## gas-phase reaction [Be(OEt)2]2 → 2 Be(OEt)2
CCSD(T)//PBE0-D3(BJ) results
remark: not checked against measurements
enthalpy change of dissociation at 298 K: 244.3 kJ mol⁻¹

## β-Si$_{3}$N$_{4}$(0001) surface with OH and NH densities of 6.0 and 6.0 nm⁻², respectively, reaction N-H* + HfI4 → N-HfI3* + HI, lateral cell area: 1.50 nm²
r²SCAN+rVV10 results
remark: not checked against measurements; other bonds change too; the slab has a lower form
ΔE, separated reactants → adsorbed products: -0.03 eV
overall reaction energy, separated reactants to separated products: 0.34 eV
desorption energy of the gaseous by-product: 0.37 eV

## the gas-phase dissociative ionization e⁻ + SiH2MeCl → SiH2Cl⁺ + CH3 + 2 e⁻
r²SCAN-D4//ωB97X-D3(BJ) results
remark: not checked against measurements
0 K thermochemical threshold energy: 11.61 eV

## NH3 adsorbed on Ir(111) precovered with 7.8 O per nm², 1.03 nm² cell
optB88-vdW//rev-vdW-DF2 results
remark: the same calculation in rev-vdW-DF2 missed its lab check on clean surfaces
adsorbate binding energy (negative = attractive): -1.19 eV
adsorption energy relative to that on the clean surface (positive = destabilized): 0.08 eV

## CH3 adsorbed on Ru(0001) precovered with 13.8 O per nm², 1.02 nm² cell
optB88-vdW//rev-vdW-DF2 results
remark: the same calculation in rev-vdW-DF2 missed its lab check on clean surfaces
adsorbate binding energy (negative = attractive): -1.08 eV
adsorption energy relative to that on the clean surface (positive = destabilized): 1.26 eV

## corundum (alumina), N$_{\mathrm{O}}$-N$_{\mathrm{O}}$, charge -1, spin 1/2, about C1 symmetry, nucleus: N with 4 Al at 1.84 to 1.99 Å, part of the defect, 2.61 Å from the atom with the most spin
DD-PBE0 on HSE06 geometries results
¹⁴N Fermi contact hyperfine constant: 19.7 MHz
¹⁴N dipolar HFCC A$_{dip}$ (A∥ = A$_{iso}$ + 2A_dip): 12.3 MHz
¹⁴N nuclear quadrupole coupling constant: 2.12 MHz
local spin population from Voronoi analysis: 0.234 electrons

## 4H-silicon carbide, V$_{\mathrm{Si}}$-Mg$_{\mathrm{Si}}$, 4H polytype, charge +1, spin 3/2, on the quasi-cubic site of Si and the quasi-cubic site of Si, about C1 symmetry, nucleus: Mg with 4 C at 2.10 to 2.49 Å, part of the defect, 3.6 Å from the atom with the most spin
r²SCAN on HSE06 geometries results
remark: a state with opposed spins is lower; the ground state is unsure; the isotropic part lacks core polarization
isotropic hyperfine constant a(²⁵Mg): 2.14 MHz
axial component b of the ²⁵Mg hyperfine tensor (A$_{∥}$ = A$_{iso}$ + 2b): -0.96 MHz

## InGaZnO$_{4}$ in a low-density amorphous state at 5.53 g/cm³, Ga atom (bonded to 4 O; 3.55 Å from the defect) at an O vacancy (charge 0; the missing O was bonded to 2 In and 2 Zn; nearest metals In at 1.6 Å, In at 1.9 Å, Zn at 2.4 Å, Zn at 3.1 Å and Ga at 3.6 Å)
HSE06 on r²SCAN geometries results
remark: such values missed their lab check; a learned potential made the glass
nuclear quadrupole coupling constant C_Q of ⁷¹Ga: -18.7 MHz

## densified amorphous SiO2, one triplet O2 molecule, at one cell's bottleneck, in a ring of 10 Si and 10 O atoms, centred 1.96 Å from the nearest atom of the undisturbed glass, closest contact O to O 2.38 Å
transition-state theory on r²SCAN+rVV10 results
remark: not checked against measurements; the glass is a bond-switching model; the search can miss sites where the gas takes an electron or reacts; uncertain by an order of magnitude or more; a real film may be far more permeable
common logarithm of that cell's permeation coefficient in mol/(m s Pa) for a dilute gas at 25 °C: -32.2
common logarithm of that cell's permeation coefficient in mol/(m s Pa) for a dilute gas at 200 °C: -26.0
common logarithm of that cell's permeation coefficient in mol/(m s Pa) for a dilute gas at 400 °C: -22.8
common logarithm of that cell's permeation coefficient in mol/(m s Pa) for a dilute gas at 900 °C: -19.4

## yttrium–molybdenum neutral-atom pair in isolation, lowest state found, E(AB) − E(A) − E(B)
scalar-relativistic CCSD(T) results
remark: not checked against measurements
interatomic potential energy U(r) at r = 1.8 Å: 1.855 eV
interatomic potential energy U(r) at r = 2.2 Å: -1.268 eV

## a single Mo adatom at a close-packed step, with Sb in every second site of its edge, of Mo(110)
transition-state theory on PBEsol with r²SCAN+rVV10's prefactor results
remark: the same calculation in r2SCAN+rVV10 missed its lab check on barriers; the adatom is metastable, as it's lower once it enters or rearranges the surface; the added element's arrangement is assumed
on-terrace surface-diffusion hopping rate per path at 25 °C: 230 s⁻¹
on-terrace surface-diffusion hopping rate per path at 100 °C: 23000 s⁻¹
on-terrace surface-diffusion hopping rate per path at 250 °C: 4.4e+06 s⁻¹
on-terrace surface-diffusion hopping rate per path at 400 °C: 8e+07 s⁻¹

## monoclinic hafnium oxide, Hg$_{\mathrm{Hf}}$, net magnetization 0 μB (q = +2), 1 μB (q = +1)
r²SCAN + one-dimensional multiphonon theory with HSE06 coupling results
remark: the host also self-traps holes; such values missed their lab check badly, and real capture can be far faster
direct multiphonon hole capture cross-section at 300 K, charge state +1: 4.9e-19 cm²

## Si$_{0.5}$Ge$_{0.5}$(100)-(2×1) with the single dangling bond of every dimer atom passivated by H, gain peak (mostly the antisymmetric deformation of CH3 bonded to N) in the infrared difference spectrum (after less before, reacting groups only, field normal to the surface, 20 cm-1 line width) of the step Si-H* + Hf(NMe2)4 → Si-Hf(NMe2)3* + HNMe2, lateral cell size 1.2 nm²
r²SCAN+rVV10 results
remark: not checked against measurements; this method's intensities are noisy on Si and Ge, and weak ones by twofold or more; one random arrangement of the alloy; the product may have lower forms
gain in integrated IR intensity per cell, taken as that of one line of matching height: 13 km/mol

## first transition state in the aqueous cleavage of the Si-O bond of SiF3-OSi(OH)3 (a cluster model of SiO2) by HF with HCl, 3 further explicit waters, etchant at 1 mol/L, its parts already together, associative path; at this point: Si-F forms and H transfer
B3LYP-D4/C-PCM results
internuclear distance of the scissile Si–O bond to the leaving group: 1.598 Å
magnitude of the imaginary frequency ν‡: 191 1/cm
bond-forming Si–F distance: 2.252 Å
angle θ between the incipient bond and the bond to the leaving group (LG): 83 °

## one Au atom adsorbed on a freestanding 1H-MoS$_{2}$ monolayer bearing one upper-surface V_S, at 2% biaxial tension
RPBE on r²SCAN+rVV10 geometries results
remark: the same calculation in r2SCAN+rVV10 missed its lab check
−ΔE$_{ads}$ at the most stable site, relative to the free atom: 2.15 eV
saddle-point energy for passing through, measured from the free-atom limit: 3.05 eV
ΔE$_{min}$ (ref. adatom on pristine sheet): -1.80 eV
energy relative to an adatom on the pristine sheet at the transition state for passing through: 3.40 eV

## diamond cubic silicon, Cu$_{\mathrm{Si}}$, energetically preferred configuration in each charge state
HSE06 hybrid DFT results
remark: the spin is unsure
(+/0) donor level above the valence band: 0.16 eV
rate of change with pressure of E$_{T}$ − E$_{V}$ for the (+1/0) level: -2 meV/GPa
pressure derivative of the (+1/0) level depth below the conduction-band minimum: -16 meV/GPa
expt.: Si (diamond, Fd-3m): defect level above the valence band 0.24 eV (for Cu, donor)

## gas-phase dissociative ionization e⁻ + Fe(CO)3(NCMe) → Fe(CO)2(NCMe)⁺ + CO + 2 e⁻, NCMe: acetonitrile
ωB97M-V//ωB97X-D3(BJ) results
remark: not checked against measurements; far from the other functionals
0 K thermochemical threshold energy: 6.81 eV

## O atom at an interstitial site inside a suspended 2H-MoSe$_{2}$ monolayer
HSE06 hybrid DFT results
remark: such sites, shapes and spins missed their lab check
total spin moment, charge state +1: 1 μ_B
d(O–Mo) to the nearest neighbour at q = +1: 2.01 Å
Bader (QTAIM) charge of the O atom, q = +1: -1.03 e
total spin moment, charge state 0: 0.0 μ_B
d(O–Mo) to the nearest neighbour at q = 0: 1.97 Å
Bader (QTAIM) charge of the O atom, q = 0: -1.16 e

## clean RuAl(110), C atom (bonded to 3 H and C; one of 3 alike) of intact adsorbed tBuNH2, 1.00 nm⁻² coverage
RPBE ΔSCF on r²SCAN+rVV10 geometries results
remark: not checked against measurements
core-level C 1s binding-energy shift (relative to C bonded to 3 H and C in gaseous tBuNH2, after adding the adsorbate-free surface's work function): -1.04 eV

## a-In–Ga–Zn–O with cation ratio In:Ga:Zn = 2:1:1, 18 Zn atoms, undefected host, quenched structure no. 1
HSE06 on r²SCAN geometries results
remark: such values missed their lab check; a learned potential made the glass
mean absolute ⁶⁷Zn quadrupolar coupling constant C_Q over all sites: 21.1 MHz
average absolute nuclear quadrupole coupling constant (C_Q) of ⁶⁷Zn for the 13 sites with 4-fold oxygen coordination: 20.9 MHz
average absolute nuclear quadrupole coupling constant (C_Q) of ⁶⁷Zn for the 4 sites with 5-fold oxygen coordination: 12.7 MHz

## rutile GeO2 (space group P42/mnm), vacancy of Ge, charge -3, spin 1/2, about C1 symmetry, nucleus: Ge with 6 O at 1.74 to 1.97 Å, 1.91 Å from the atom with the most spin
HSE06 hybrid DFT results
remark: the isotropic part lacks core polarization
isotropic ⁷³Ge hyperfine constant: 10.3 MHz
b(⁷³Ge) (hyperfine tensor with A∥ = a + 2b): 0.34 MHz

## oxygen vacancy (V_O) close to the interface between amorphous HfO$_{2}$ and amorphous SiO$_{2}$, 3.1 Å from interface 1 in a-SiO$_{2}$, coordinated by 2 Si
TASK results
remark: one site in one model; shallow levels aren't counted
preferred charge state for a Fermi level at the valence band top of amorphous HfO$_{2}$: 2 e
stable charge state with the Fermi level at the conduction band minimum of a-HfO$_{2}$: -2 e

## oxygen vacancy (V_O) close to the interface between amorphous HfO$_{2}$ and amorphous In$_{3}$GaZn$_{2}$O$_{8}$, 3.4 Å from interface 1 in a-HfO$_{2}$, coordinated by 3 Hf
r2SCAN meta-GGA results
remark: one site in one model; shallow levels aren't counted; the defect moves or rebonds away from this site; a lower structure may be missing
stable charge state q for any E$_{F}$ in the a-In$_{3}$GaZn$_{2}$O$_{8}$ gap: 2 e

## Si$_{2}$H$_{6}$ on Si-terminated tetragonal MoSi$_{2}$(112) with 12.1 preadsorbed O atoms per nm², simulation cell of 1.24 nm² in the surface plane
r²SCAN+rVV10//rev-vdW-DF2 results
remark: the same calculation in rev-vdW-DF2 missed its lab check on clean surfaces; the surface itself rearranges; the layer has a lower arrangement that the search missed; may include a further rebuilding of the surface
adsorbate binding energy (negative = attractive): -0.62 eV

## an In vacancy near the interface of amorphous Al2O3 on bixbyite In2O3(001), 3.7 Å into the bixbyite In2O3 from interface 1
HISS results
remark: one site in one model; shallow levels aren't counted
ground-state defect charge q for ε$_{F}$ at the valence-band maximum of In$_{2}$O$_{3}$ (bixbyite): 1 e
energetically favoured charge state with the Fermi level at the CB edge of bixbyite-phase In$_{2}$O$_{3}$: -3 e

## self-trapped holes (a peroxide at charge +2) in amorphous In-Zn oxide (In:Zn = 5:1), on atoms within a few Å of an O site at the top of the valence band, originally bonded to Zn at 1.97 Å, Zn at 1.99 Å, In at 2.11 Å, In at 2.28 Å
DD-PBE0 results
remark: a learned potential made the glass; not checked against measurements, and a related check on crystals missed; a single hole may be bound too weakly; one site in one model
U_eff: -0.67 eV

## OsO2 (space group Pa-3), r2SCAN structure
PBEsol + Boltzmann transport with a constant relaxation time results
remark: the same calculation in r2SCAN missed its lab check on Hall coefficients for a constant mean free path
initial slope dρ_H/dB of the ordinary Hall resistivity at 295 K (negative if electron-like): 2.43 ×10⁻¹⁰ m³/C

## monoclinic zirconia (space group P2$_{1}$/c, No. 14), Cu$_{\mathrm{i}}$, optimal growth conditions for doping, Cu at 0 eV on a chemical-potential scale where the pure element is 0
r²SCAN with HSE06 band edges results
remark: a lower state may be missing; not checked against measurements
charge-state +3 formation energy (E$_{F}$ at the VB maximum): -3.99 eV
charge-state +2 formation energy (E$_{F}$ at the VB maximum): -2.88 eV
charge-state +1 formation energy (E$_{F}$ at the VB maximum): -0.51 eV
charge-state 0 formation energy (E$_{F}$ at the VB maximum): 4.11 eV
charge-state -1 formation energy (E$_{F}$ at the VB maximum): 8.50 eV
E$_{form}$ (E$_{F}$ at midgap): 2.09 eV

## cubic indium oxide, V$_{\mathrm{In}}$-N$_{\mathrm{O}}$, charge state +4, C1 symmetry
HSE06 at r²SCAN's lattice results
remark: further local modes may be missing
average distance between the defect N atom and 2 neighboring O atoms: 1.223 Å

## unsupported 6-cation-layer (100) slab cleaved from ferroelectric o-HfO$_{2}$ (Pca21), Y-doped in the outermost cation plane, 2 Hf replaced and 1 O removed per 1×2 cell of 51 Å², no adsorbates, polar axis c
r²SCAN+rVV10 results
remark: not checked against measurements; the doped film is only metastable
mean CN_eff(Y): 4.85
mean Y–ligand bond length: 2.233 Å
mean Y Bader charge: 2.23 e
Y–Y NN distance: 4.32 Å
nearest oxygen vacancy–yttrium distance: 2.56 Å
change in bond vectors far from the dopant atoms (mean): 0.03 Å

## gas-phase oxygen transfer Ir(acac) + N2O → IrO(acac) + N2, acac: acetylacetonate
transition-state theory with Eckart tunneling on ωB97M-V//ωB97X-D3(BJ) results
remark: this method missed its lab check on rates; in ωB97M-V at 300 °C it's limited by collisions, so only an upper bound; needs a change of spin, so may be far slower; overstated, as the saddle lies below the reactants; strong spin-orbit coupling is left out
base-10 logarithm of the high-pressure-limit probability of reaction per collision on the singlet potential energy surface at 100 °C: 0.0
base-10 logarithm of the high-pressure-limit probability of reaction per collision on the singlet potential energy surface at 200 °C: 0.0
base-10 logarithm of the high-pressure-limit probability of reaction per collision on the singlet potential energy surface at 300 °C: -0.1
base-10 logarithm of the high-pressure-limit probability of reaction per collision on the singlet potential energy surface at 400 °C: -0.3

## W on Al's site in a stack of amorphous Al2O3 between W(110) electrodes with 6.2 more O per nm², 2.4 Å from the electrode's outer plane at interface 1, at a site bonded to 4 O, 8.8×10¹³ per cm²
r2SCAN meta-GGA results
remark: one site in one model; includes another atom's leaving its site; another form of the defect shifts it differently; only its sign was checked against measurements
shift in electron barrier height (positive if the EWF increases): 0.82 eV